Calculated properties

* trigonal SiGe$_{5}$C$_{6}$ (No. 157), point defect $\mathrm{N_{C}}$ (site 2 of 3), 1 in every 18 substituted: DFT (LDA) (remark: doubtful: it includes the strain energy of another functional's geometry) energy of substitution -0.17 eV
* Mg3CuO4 (Pm-3m), Ga substituting for Cu, 1 in 4: DFT-PBEsol energy of substitution -2.50 eV
* trigonal ordered In$_{0.5}$Ga$_{0.375}$Al$_{0.125}$N (No. 156), point defect $\mathrm{Pb_{In}}$ (site 2 of 4), 1 in every 12 substituted: SCAN (remark: doubtful: it includes the strain energy of another functional's geometry) energy of substitution 2.45 eV
* monoclinic As$_{3}$SbSe$_{2}$Te$_{4}$ (No. 6), point defect $\mathrm{S_{Se}}$ (6-fold site), 1 in every 8 substituted: DFT-PBEsol energy of substitution 0.10 eV
* orthorhombic Bi$_{2}$SO$_{5}$ (No. 39), point defect $\mathrm{Sn_{Bi}}$ (8-fold site), 1 in every 8 substituted: MACE-MPA-0+D3(BJ) (machine-learned potential) energy of substitution 0.30 eV
* fcc CrH$_{2}$, point defect $\mathrm{Zr_{Cr}}$, 1 in every 8 substituted: DFT-PBE (remark: not the ground state) energy of substitution -1.61 eV
* Ba2TiMnO6 (Fm-3m), Pb substituting for Ba, 1 in 8: DFT-r2SCAN (remark: not the ground state; doubtful: it includes the strain energy of another functional's geometry) energy of substitution 4.15 eV
* MoWS2Se2 (P3m1), Te substituting for Se (next to 3 Mo), 1 in 8: PBE+D3(BJ) energy of substitution 0.79 eV
* zinc blende BeTe, point defect $\mathrm{Bi_{Te}}$, 1 in every 16 substituted: DFT-PBE (remark: doubtful: it includes the strain energy of another functional's geometry) energy of substitution 2.29 eV
* WMoO6 (P4mm), N substituting for O (next to 1 Mo), 1 in 24: DFT-PBEsol energy of substitution 4.60 eV
* rhombohedral LiPF$_{6}$ (No. 148), point defect $\mathrm{Nb_{P}}$, 1 in every 4 substituted: DFT-r2SCAN energy of substitution -3.30 eV
* hexagonal Ga$_{2}$Th (No. 191), point defect $\mathrm{Si_{Ga}}$, 1-in-16 doping, with -0.75% equibiaxial strain parallel to (0001): DFT-PBEsol energy of substitution 0.08 eV
* tetragonal ordered Ge$_{0.5}$Si$_{2.5}$N$_{4}$ (No. 82), point defect $\mathrm{O_{N}}$ (next to 1 Ge and 2 Si), 1 in every 16 substituted: DFT-PBEsol (remark: doubtful: it includes the strain energy of another functional's geometry) energy of substitution -0.25 eV
* D019 MgCd3 (P63/mmc), In substituting for Cd, 1 in 18: PET-MAD-S 1.6 (machine-learned potential) (remark: doubtful: it relaxed to a cell whose proportions differ from the given one's by over 8%) energy of substitution 0.11 eV
* rhombohedral B$_{3}$N$_{2}$P (No. 155), point defect $\mathrm{C_{N}}$ (site 2 of 2), 1 in every 12 substituted: SevenNet-l3i5+D3(BJ) (machine-learned potential) energy of substitution 2.50 eV
* HfTa2C3 (Immm), Si substituting for C (site 1 of 2), under -1.5% of biaxial strain in the (001) plane ({110} on the underlying cubic axes), 1 in 15: DFT (LDA) energy of substitution 4.06 eV